Computed values

With transition-state theory on rev-vdW-DF2//r²SCAN+rVV10, we obtain for the reaction thiophene → C4H4S* (with its ring open) on bare W(110) slab (1.13 nm² cell, gas at 10 Pa) (remark: this method missed its lab check on sticking probabilities; the saddle may be that of another motion) a log10 of the net rate per site in s⁻¹, ignoring competing reactions (150 °C) of 4.4, a log10 of the net rate per site in s⁻¹, ignoring competing reactions (250 °C) of 4.4, a log10 of the net rate per site in s⁻¹, ignoring competing reactions (350 °C) of 4.4 and a log10 of the net rate per site in s⁻¹, ignoring competing reactions (450 °C) of 4.3.

Calculations on the reaction HfCp(NMe2)3 → Hf(C5H5)(NMe2)2* + NMe2* (HfCp(NMe2)3 = (cyclopentadienyl)tris(dimethylamido)hafnium) at a full inhibitor layer of ethanol (bound by EtOH → C2H5O* + ½ H2; 5.7 per nm²) on bare Ru(0001) (1.57 nm² cell, gas at 10 Pa) with transition-state theory on optB88-vdW//r²SCAN+rVV10 (remark: not checked against measurements; a product has no bond to the surface, and might desorb; an unconfirmed saddle; includes a rearrangement of the surface; the inhibitors move aside, over an unknown barrier; with estimated vibrations) yield a log10 of the net rate per site in s⁻¹, ignoring competing reactions (150 °C) of -17.7, a log10 of the net rate per site in s⁻¹, ignoring competing reactions (250 °C) of -15.7 and a log10 of the net rate per site in s⁻¹, ignoring competing reactions (350 °C) of -14.2.

With transition-state theory on optB88-vdW//r²SCAN+rVV10, we obtain for the reaction OH* + EtOH → OEt* + H2O (EtOH = ethanol) on O-covered TiN(111) (1 ML O in the sites the next N layer would occupy), 1/3 of the O carrying H (0.93 nm² cell, gas at 10 Pa) (remark: r2SCAN+rVV10 missed its lab check on sticking probabilities) a log10 of the net rate per site in s⁻¹, ignoring competing reactions (150 °C) of -18.5, a log10 of the net rate per site in s⁻¹, ignoring competing reactions (250 °C) of -15.0, a log10 of the net rate per site in s⁻¹, ignoring competing reactions (350 °C) of -12.6 and a log10 of the net rate per site in s⁻¹, ignoring competing reactions (450 °C) of -10.9.

Calculations on the reaction O-H* + SiMe3(NMe2) → O-SiMe3* + HNMe2 (SiMe3(NMe2) = (dimethylamino)trimethylsilane) on OH- and H-passivated Si(100)-(2×1) with one of each on every dimer and the OH groups lined up on a single side of the row (1.18 nm² cell, gas at 10 Pa) with transition-state theory on HSE06-D3(BJ)//r²SCAN+rVV10 (remark: r2SCAN+rVV10 missed its lab check on sticking probabilities) yield a log10 of the net rate per site in s⁻¹, ignoring competing reactions (150 °C) of -1.1, a log10 of the net rate per site in s⁻¹, ignoring competing reactions (250 °C) of -1.4, a log10 of the net rate per site in s⁻¹, ignoring competing reactions (350 °C) of -1.5 and a log10 of the net rate per site in s⁻¹, ignoring competing reactions (450 °C) of -1.6.

With transition-state theory on rev-vdW-DF2//r²SCAN+rVV10, we obtain for the reaction [C4H7O2]* + MoO2Cl2 → Cl* + [C4H7O2]MoO2Cl at a full inhibitor layer of butanoic acid (bound by nPrCOOH + NH2* → C4H7O2* + NH3; 4.3 per nm²) on amorphous Si3N4 with 4.3 NH2 and 4.3 NH per nm² (1.16 nm² cell, gas at 10 Pa) (remark: not checked against measurements; a higher saddle may lie on the way; from a constrained structure, not a true saddle; its edge-sharing tetrahedra may be unusually reactive; one patch of a glass that a learned potential made; other bonds change too; the slab has a lower form; the true top may be higher; with estimated vibrations) a log10 of the net rate per site in s⁻¹, ignoring competing reactions (250 °C) of -24.5, a log10 of the net rate per site in s⁻¹, ignoring competing reactions (400 °C) of -19.1 and a log10 of the net rate per site in s⁻¹, ignoring competing reactions (550 °C) of -15.7.

Calculations on the reaction Hf(NMe2)4 → C8H23HfN4* + H* (by C-H scission; Hf(NMe2)4 = tetrakis(dimethylamido)hafnium) at a full inhibitor layer of (dimethylamino)trimethylsilane (bound by SiMe3(NMe2) + H* → SiC3H9* + C2H7N; 2.5 per nm²) on disordered RuO2 layer on Ru(0001), with 3.8 OH per nm² (a model of ruthenium's native oxide) (1.57 nm² cell, gas at 10 Pa) with transition-state theory on rev-vdW-DF2//r²SCAN+rVV10 (remark: not checked against measurements; its electronic state is in doubt; one patch of a glass that a learned potential made; the product can fall back, so it assumes a further step that takes 1 s; with estimated vibrations) yield a log10 of the net rate per site in s⁻¹, ignoring competing reactions (150 °C) of -24.2, a log10 of the net rate per site in s⁻¹, ignoring competing reactions (250 °C) of -23.1 and a log10 of the net rate per site in s⁻¹, ignoring competing reactions (350 °C) of -22.3.

With transition-state theory on rev-vdW-DF2//r²SCAN+rVV10, we obtain for the reaction O-H* + HfCpCl3 → O-HfCl3* + CpH (HfCpCl3 = trichloro(cyclopentadienyl)hafnium) at a full inhibitor layer of (dimethylamino)trimethylsilane (bound by SiMe3(NMe2) + H* → SiC3H9* + C2H7N; 2.8 per nm²), less one molecule per cell, on non-crystalline SiO₂ with 4.1 surface OH groups per square nanometer (1.45 nm² cell, gas at 10 Pa) (remark: not checked against measurements; one patch of a glass that a learned potential made; the slab has a lower form; with estimated vibrations) a log10 of the net rate per site in s⁻¹, ignoring competing reactions (150 °C) of -12.1, a log10 of the net rate per site in s⁻¹, ignoring competing reactions (250 °C) of -10.3 and a log10 of the net rate per site in s⁻¹, ignoring competing reactions (350 °C) of -9.0.

Calculations on the reaction O-H* + Ru(C6H6)(chd) → O-Ru(C6H6)(chd·H)* (Ru(C6H6)(chd) = (benzene)(1,3-cyclohexadiene)ruthenium) on amorphous Al2O3 with 7.2 OH per nm² (1.11 nm² cell, gas at 10 Pa) with transition-state theory on ωB97M-V//r²SCAN+rVV10 (remark: r2SCAN+rVV10 missed its lab check on sticking probabilities; a lower path may exist; includes a surface proton's move; one patch of a glass that a learned potential made; other bonds change too; the product can fall back, so it assumes a further step that takes 1 s; the slab has a lower form) yield a log10 of the net rate per site in s⁻¹, ignoring competing reactions (150 °C) of -5.2, a log10 of the net rate per site in s⁻¹, ignoring competing reactions (250 °C) of -7.1, a log10 of the net rate per site in s⁻¹, ignoring competing reactions (350 °C) of -8.4 and a log10 of the net rate per site in s⁻¹, ignoring competing reactions (450 °C) of -9.4.

With transition-state theory on optB88-vdW//r²SCAN+rVV10, we obtain for the reaction MoO2Cl2 → MoOCl2* + O* at a full inhibitor layer of HCOOH (bound by HCOOH → CHO2* + ½ H2; 7.2 per nm²) on bare Mo(110) slab (1.54 nm² cell, gas at 10 Pa) (remark: not checked against measurements; from a constrained structure, not a true saddle; the adsorbed precursor is ionized, so this holds only at about one per cell; the product can fall back, so it assumes a further step that takes 1 s; with estimated vibrations) a log10 of the net rate per site in s⁻¹, ignoring competing reactions (250 °C) of -9.6, a log10 of the net rate per site in s⁻¹, ignoring competing reactions (400 °C) of -10.6 and a log10 of the net rate per site in s⁻¹, ignoring competing reactions (550 °C) of -11.3.

With transition-state theory on ωB97M-V//r²SCAN+rVV10, we obtain for the reaction [C4H9S]* + Hf(NMe2)4 → NMe2* + [C4H9S]Hf(NMe2)3 (Hf(NMe2)4 = tetrakis(dimethylamido)hafnium) at a full inhibitor layer of butanethiol (bound by BuSH + OH* → C4H9S* + H2O; 3.1 per nm²) on non-crystalline Ta₂O₅ with 4.7 surface OH groups per square nanometer (1.27 nm² cell, gas at 10 Pa) (remark: not checked against measurements; no saddle was found; one patch of a glass that a learned potential made; the adsorbed product is only the whole precursor, with a bridging ligand; the products lie above the transition state; the slab has a lower form; with estimated vibrations) a log10 of the net rate per site in s⁻¹, ignoring competing reactions (150 °C) of 3.9, a log10 of the net rate per site in s⁻¹, ignoring competing reactions (250 °C) of 3.8 and a log10 of the net rate per site in s⁻¹, ignoring competing reactions (350 °C) of 3.7.

Calculations on the reaction Hf(NEtMe)4 → Hf(NEtMe)3* + NEtMe* (Hf(NEtMe)4 = tetrakis(ethylmethylamido)hafnium) at a full inhibitor layer of ethanol (bound by EtOH → C2H5O* + ½ H2; 4.7 per nm²) on bare Cu(111) (1.48 nm² cell, gas at 10 Pa) with transition-state theory on rev-vdW-DF2//r²SCAN+rVV10 (remark: not checked against measurements; a product has no bond to the surface, and might desorb; from a constrained structure, not a true saddle; includes a rearrangement of the surface; the inhibitors move aside, over an unknown barrier; with estimated vibrations) yield a log10 of the net rate per site in s⁻¹, ignoring competing reactions (150 °C) of -12.6, a log10 of the net rate per site in s⁻¹, ignoring competing reactions (250 °C) of -11.3 and a log10 of the net rate per site in s⁻¹, ignoring competing reactions (350 °C) of -11.0.

Calculations on the reaction [C2H5O]* + HfCl4 → Cl* + [C2H5O]HfCl3* at a full inhibitor layer of ethanol (bound by EtOH + OH* → C2H5O* + H2O; 4.5 per nm²) on hydroxylated monoclinic ZrO2(-111), with 4.5 bridging OH per nm² (1.33 nm² cell, gas at 10 Pa) with transition-state theory on r²SCAN+rVV10 (remark: not checked against measurements; from a constrained structure, not a true saddle; in the adsorbed product the ligand only bridges to the surface; other bonds change too; the separated products may be too high; with estimated vibrations) yield a log10 of the net rate per site in s⁻¹, ignoring competing reactions (150 °C) of 4.1, a log10 of the net rate per site in s⁻¹, ignoring competing reactions (250 °C) of 3.8 and a log10 of the net rate per site in s⁻¹, ignoring competing reactions (350 °C) of 3.3.

With transition-state theory on HSE06-D3(BJ)//r²SCAN+rVV10, we obtain for the reaction Si-H* + HfCl4 → Si-Cl* + HfHCl3 on Si₀.₅Ge₀.₅(100)-(2×1):H (1 H per dimer atom) (1.22 nm² cell, gas at 10 Pa) (remark: r2SCAN+rVV10 missed its lab check on sticking probabilities; one random arrangement of the alloy) a log10 of the net rate per site in s⁻¹, ignoring competing reactions (150 °C) of -7.6, a log10 of the net rate per site in s⁻¹, ignoring competing reactions (250 °C) of -5.3, a log10 of the net rate per site in s⁻¹, ignoring competing reactions (350 °C) of -4.2 and a log10 of the net rate per site in s⁻¹, ignoring competing reactions (450 °C) of -3.5.

Calculations on the reaction O-H* + Ru(C6H6)(chd) → O-Ru(C6H6)(chd·H)* (Ru(C6H6)(chd) = (benzene)(1,3-cyclohexadiene)ruthenium) on non-crystalline HfO₂ with 6.7 surface OH groups per square nanometer (1.19 nm² cell, gas at 10 Pa) with transition-state theory on ωB97M-V//r²SCAN+rVV10 (remark: r2SCAN+rVV10 missed its lab check on sticking probabilities; a lower path may exist; one patch of a glass that a learned potential made; the product can fall back, so it assumes a further step that takes 1 s) yield a log10 of the net rate per site in s⁻¹, ignoring competing reactions (150 °C) of -9.3, a log10 of the net rate per site in s⁻¹, ignoring competing reactions (250 °C) of -9.0, a log10 of the net rate per site in s⁻¹, ignoring competing reactions (350 °C) of -9.9 and a log10 of the net rate per site in s⁻¹, ignoring competing reactions (450 °C) of -10.6.

With transition-state theory on ωB97M-V//r²SCAN+rVV10, we obtain for the reaction N-H* + Si2H6 → N-SiH3* + SiH4 on amorphous Si₂N₂O with surface coverages of 1.7 nm⁻² for NH₂, 3.4 nm⁻² for OH and 3.4 nm⁻² for NH (1.18 nm² cell, gas at 10 Pa) (remark: r2SCAN+rVV10 missed its lab check on sticking probabilities; its edge-sharing tetrahedra may be unusually reactive; one patch of a glass that a learned potential made; the slab has a lower form; with estimated vibrations) a log10 of the net rate per site in s⁻¹, ignoring competing reactions (150 °C) of -14.6, a log10 of the net rate per site in s⁻¹, ignoring competing reactions (250 °C) of -11.7, a log10 of the net rate per site in s⁻¹, ignoring competing reactions (350 °C) of -9.8 and a log10 of the net rate per site in s⁻¹, ignoring competing reactions (450 °C) of -8.3.